Computed values

Formula, Symmetry, Case, experimental value, Theory, Remark, Result
HfRu₂IrO₈ (hafnium ruthenium iridium oxide), C2/m, [100] axis strained uniaxially by +1.2%, -, DFT (LDA), -, D(E) averaged from about 0.4 eV below to about 0.4 eV above E_F 0.656 states/eV per atom
TiSi4C5, I-4m2, -, -, DFT (PBE), -, formation energy -0.18 eV atom⁻¹
RuIr intermetallic, P3̄m1, -, -, LDA (VWN), -, D(E) averaged from about 0.2 eV below to about 0.2 eV above E_F 0.861 states/eV per atom; ⟨v_F⟩ 5.340 10⁵ m/s
InBNSb, R3m, -, -, PBE+D3(BJ), -, D(E) averaged from about 0.2 eV below to about 0.2 eV above E_F 0.126 states/eV per atom
In₄Al₂N₃Sb₃, Cm, -, -, DFT (r2SCAN), -, mean N-site bond distance (CN = 4) 2.126 Å
cubic lanthanum cobalt oxide, Pm3̄m, P = 6 GPa, "LaCoO3 (phase not stated): saturation moment per atom = 0.14 μB (film, 10 K, epitaxially strained on LSAT(111))", PW91, -, magnetic moment 0.25 μB per atom
Pb6SSe2Te3, C2/m, +2.4% biaxial strain in the (001) plane, -, DFT (PBEsol), doubtful: the gap is so narrow that the bands may be inverted, electron band mass 0.12 m_e
W3VO8, Cmmm, -, -, DFT (PBE), doubtful, crystallographic density D_x 9.174 g/cm3; mean nearest-neighbour (NN) spacing 1.972 Å; unit cell dimension a 6.872 Å; b 6.910 Å; unit cell dimension c 5.569 Å; mean W-site bond distance (CN = 6) 2.023 Å
Mg2SnTiO6, P4/mmm, -, -, DFT (PBE), -, computed lowest direct bandgap 2.101 eV
ThMg2, Fd-3m, -, -, DFT (r2SCAN), -, B_0 52 GPa
ordered WSe₀.₂₅S₁.₇₅, Cm, "(100) biaxial strain, ε = -3%", -, PBE+D3(BJ), -, V/N 16.9 Å3/atom
Mg₃VRhO₆ (magnesium vanadium rhodium oxide), R3̄c, -, -, PBE+U, -, V/N 11.6 Å3/atom
Hf₅Al₂C₃ (hafnium aluminum carbide), R3̄m, -, -, DFT (PBE), -, unit cell dimension a 3.287 Å; unit cell dimension c 51.12 Å; crystallographic density D_x 10.23 g/cm3; mean nearest-neighbour (NN) spacing 2.413 Å; shortest Al–neighbor distance in the first coordination shell 3.014 Å; longest Al bond length in the first coordination shell 3.287 Å
Bi₃Sb₃Se₄S₂, P3m1, -, -, rev-vdW-DF2, -, formation energy -0.25 eV atom⁻¹
HgCuTa₂O₆ (mercury copper tantalum oxide), R32, -, -, DFT (PBE), doubtful: it includes the strain energy of another functional's geometry, formation energy -1.83 eV atom⁻¹
Cd3Hg3S5Se, P3m1, -3% biaxial strain in the (0001) plane, -, DFT (r2SCAN), -, E_strained − E_unstrained 14.03 meV per atom; average in-plane stress (tensile positive) -2.755 GPa
Eu₂OTe, R3̄m, -, -, MACE-MPA-0 (machine-learned potential), -, V/N 24.0 Å3/atom
Mo3ZnN, Pm-3m, -, -, PET-OMat-S (machine-learned potential), -, formation energy -0.11 eV atom⁻¹
Sc₂InN₃ (scandium indium nitride), C2/m, -, -, DFT (PBE), -, formation energy -1.13 eV atom⁻¹
Mg₄SSe₂Te, Amm2, -, -, DFT (LDA), -, total (electronic + ionic) dielectric constant 7.4
La₂Sc₂InGa₂N₇, Imm2, lattice fixed to that of Y₂Sc₂InGa₂N₇, -, DFT (PBEsol), -, computed E_g 0.29 eV
SnWO₅ (tin tungsten oxide), I4mm, -, -, DFT (LDA), doubtful, harmonic average of the effective mass of holes over crystal directions 1.495 m_e
chalcopyrite ZnSnAs2, I-42d, -, -, PET-OMAD-S (machine-learned potential), -, B_0 58 GPa
KCu2VSe4, Ama2, -, -, DFT (PBE), -, longest Se bond length in the first coordination shell 2.429 Å
ordered W₀.₂₅Mo₀.₇₅S₂, Pmm2, "(010) biaxial strain, ε = -2.4%", -, optB88-vdW, -, computed lowest direct bandgap 1.299 eV
Pb₂TiRuO₆ (lead titanium ruthenium oxide), I4/m, [001] axis strained uniaxially by +0.8%, -, DFT (r2SCAN), -, D(E) averaged from about 0.2 eV below to about 0.2 eV above E_F 0.243 states/eV per atom; spin polarisation in the vicinity of the Fermi level -100 %; highest spin magnetic moment among all atomic sites 1.108 μB; E_strained − E_unstrained 0.483 meV per atom; uniaxial stress (tension positive) 1.657 GPa
Eu₃Pd₄In₄ intermetallic, I4̄3m, -, -, MACE-MPA-0 (machine-learned potential), -, B_0 63 GPa
Hf₂TiS₆ (hafnium titanium sulfide), -, nanosheet, -, DFT (PBEsol), -, harmonic average of the effective mass of holes over crystal directions 0.201 m_e
GaS, -, sheet, -, r2SCAN+D3(BJ), -, EA 3.69 eV
Pb₂BiTaO₆ (lead bismuth tantalum oxide), Pmm2, -, -, DFT (PBEsol), -, harmonic average of the effective mass of holes over crystal directions 1.271 m_e
BaSrRu2O6, Imm2, +2% biaxial strain in the (001) plane, -, DFT (PBE), -, magnetic moment 0.36 μB per atom
CsLaO₂ (cesium lanthanum oxide), P4mm, -, -, DFT (LDA), -, V/N 20.6 Å3/atom